Computed values

Task: estimate the r2SCAN+rVV10 result for a free-standing (101) film of 8 cation layers cut from polar orthorhombic (Pca21) HfO2 (polar axis c, with 4 H2O taken up on each face per 36 Å² cell) (remark: not checked against measurements; it may have no barrier to the lower form; only metastable).
Answer: polar displacement at the film centre normalised to bulk, projected on the bulk polarisation direction 55 %, size of the in-plane polar shift between the cation and anion sublattices in the middle of the film 0.158 Å and relative cation–anion displacement at the centre of the film (positive for cations shifted towards the positive surface) 0.066 Å

Q: What does PBEsol give for the band of the N-C stretch of CH2 bonded to C and N (mixed with the rock of CH3 bonded to C; C-C stretch of CH3 bonded to C; the lower in wavenumber of 2 such; one mode per cell) at the reacting site after the step Si-H* + Hf(NEtMe)4 → Si-Hf(NEtMe)3* + HNEtMe on Si(100)-(2×1):H with one H bonded to each Si of every dimer (1.2 nm² cell) (remark: the product may have lower forms)?
A: The harmonic frequency ω is 862 cm⁻¹.

Q: What does PBE0-D3(BJ)/SMD//B3LYP-D4 give for the combined attack of HF(aq) and H3O⁺(aq) that cleaves the Si–N bond in silicon nitride modeled as the cluster Si(NHSiH3)2(OH)-NHSiH3 (3 further explicit waters, etchant at 1 mol/L, its parts already together, an alternative to the lowest path found, associative path) (remark: this method missed its lab check; ωB97M-V's Si-N barriers are far below those from measured etch rates)?
A: The activation free energy at 25 °C (largest rise from the reactants or any earlier minimum) is 40.3 kJ/mol.

Q: What does r2SCAN+rVV10 give for a surface Mg atom (bonded to H and 5 O; level with the adsorbate-free surface's top heavy atom; one of 2 alike) beside intact adsorbed SiH3(NiPr2) on bare MgO(100) (coverage 0.71 per nm²)?
A: The d(Mg–H) is 1.96 Å, the smallest bonded Mg–O distance is 2.03 Å and the max. Mg-O bond distance is 2.20 Å.

Task: estimate the ωB97M-V/SMD//B3LYP-D4 result for the aqueous cleavage of the Si-N bond of SiH2(NH2)-NHSiH3 (a cluster model of hydrogen-rich nitride or polysilazane) by F⁻ (3 further explicit waters, etchant at 1 mol/L, associative path) (remark: this method missed its lab check; ωB97M-V's Si-N barriers are far below those from measured etch rates).
Answer: gas-phase ΔE_el part of the activation Gibbs energy at 25 °C -28.6 kJ/mol, continuum solvation contribution to the Gibbs energy of activation at 25 °C 19.5 kJ/mol, zero-point energy contribution to the Gibbs free energy of activation at 25 °C 17.3 kJ/mol, thermal enthalpy correction to ΔG‡ (excluding ZPE) at 25 °C -6.1 kJ/mol and contribution of the entropy of activation to ΔG‡ at 25 °C (−TΔS‡) 66.7 kJ/mol

Q: What does r2SCAN ΔSCF on r2SCAN+rVV10 geometries give for a C atom (in C2H5Zn; bonded to 2 H, C and Zn, and to Ni of the surface) of reacted ZnEt2 (split into C2H5Zn (on Ni and Si) and C2H5 (on Si)) on clean (010)-oriented NiSi surface (Pnma convention, b shorter than a and c) (coverage 0.44 per nm²) (remark: not checked against measurements; the thin slab distorts; the surface is metastable, as it has a lower form; other products may be lower)?
A: The core-level C 1s binding-energy shift (relative to C bonded to 2 H, C and Zn in gaseous ZnEt2, after adding the adsorbate-free surface's work function) is -1.36 eV, the initial-state part of the C 1s shift (relative to C bonded to 2 H, C and Zn in gaseous ZnEt2, after adding the adsorbate-free surface's work function) is 1.39 eV and the final-state (screening) part of the C 1s shift (relative to C bonded to 2 H, C and Zn in gaseous ZnEt2, after adding the adsorbate-free surface's work function) is -2.75 eV.

Task: estimate the r2SCAN-D4//PBE0-D3(BJ) result for the gas-phase reaction Nb(N(CH3)2)5 → Nb(CH3NCH2)(N(CH3)2)3 + HN(CH3)2 (remark: the same calculation in ωB97M-V missed its lab check on main-group barriers).
Answer: enthalpy barrier at 298 K for one step 120.5 kJ/mol

Task: estimate the r2SCAN+rVV10 result for a tetragonal P4mm BaTiO3(001) slab between two Ni-terminated NiAl(001) contacts held at the same potential (17 cation planes thick, ending in TiO2, CsCl-type NiAl strained to fit the film, abrupt single-domain model) (remark: not checked against measurements; carriers spilled into the film in r2SCAN+rVV10, so barriers and fields reflect a pinned band edge, not the interface).
Answer: zero-field P_⊥ of the film-center structure 27.2 μC/cm2 and electric displacement field (D) at the film midplane 26.6 μC/cm2